Simulation summary

When Nb2 cluster on Co(0001) (most stable of the structures adsorbed flat) is calculated with RPBE, the r$_{min}$(Nb-Nb) within the cluster is 3.07 Å, the nearest-neighbour distance to surface Co is 2.23 Å, the q$_{B}$(cluster) is 1.20 e, the sum of the Hirshfeld spin moments of the cluster atoms is 1.2 μ_B and the E$_{adh}$ (vs. isolated cluster at its as-adsorbed geometry, positive if bound) is 8.64 eV.

We ran HSE06 on r²SCAN geometries on a Ga atom (bonded to 5 O; to 6 O without the defect; 1.96 Å from the defect) at an O vacancy (charge 0; the missing O was bonded to 3 Ga; nearest metals Ga at 1.5 Å, Ga at 2.0 Å, Ga at 2.1 Å, In at 3.5 Å and Ga at 3.7 Å) in amorphous indium-gallium oxide (1:5 In:Ga) (remark: such values missed their lab check; a learned potential made the glass) and found that its ⁷¹Ga quadrupolar coupling constant C_Q is 11.8 MHz.

When SiH2(NEt2)2 adsorbed on hydroxylated β-Ga2O3(010), with 5.8 terminal OH and 5.8 bridging OH per nm² (coverage 0.49 per nm², reacted: split into SiC8H21N2 (on O) and H (on Ga), 1 Si-H bond opened) is calculated with ωB97M-V//r²SCAN+rVV10 (remark: not checked against measurements; other products may be lower), the ΔE$_{ads}$, reactive, from the gas phase (exothermic < 0) is -1.45 eV.

When cubic Al1 As1 [F$\bar{4}$3m, No. 216] (under uniaxial compression along [111], all other stress components relaxed) is calculated with r2SCAN (remark: past the first instability in r2SCAN), the lateral strain ε$_{lat}$ normal to the plane containing the load axis and [1$\bar{1}$0] at 20% longitudinal compressive strain is 5.2 %, the lateral strain ε$_{lat}$ normal to the plane containing the load axis and [1$\bar{1}$0] at 22% longitudinal compressive strain is 5.8 %, the lateral strain ε$_{lat}$ normal to the plane containing the load axis and [1$\bar{1}$0] at 23.1% longitudinal compressive strain is 6.2 %, the lateral strain ε$_{lat}$ normal to the plane containing the load axis and [1$\bar{1}$0] at 24% longitudinal compressive strain is 6.5 %, the lateral strain ε$_{lat}$ normal to the plane containing the load axis and [1$\bar{1}$0] at 25% longitudinal compressive strain is 7.0 % and the lateral strain ε$_{lat}$ normal to the plane containing the load axis and [1$\bar{1}$0] at 26% longitudinal compressive strain is 7.4 %.